Calculated properties

compound; symmetry; system; method; remark; γ_surf [J/m^2]; lab value
α-tungsten; -; (110) surface plane, 4.5-Å-thick slab; GGA-PBE; -; 3.11; W (bcc, Im-3m): mean surface energy 2.8 J/m²
bismuth oxyselenide; No. 139; (101) surface plane, 11.2-Å-thick slab; MACE-MPA-0 (machine-learned potential); -; 0.37; -
B31 nickel monosilicide; -; (001) surface plane, 8.2-Å-thick slab; vdW-DF-C09; doubtful: it includes the strain energy of another functional's geometry; 2.51; -
GaAl2Sb3; P3m1; (11-20) surface, 4.3 Å film; PET-MAD-S 1.6 (machine-learned potential); -; 0.53; -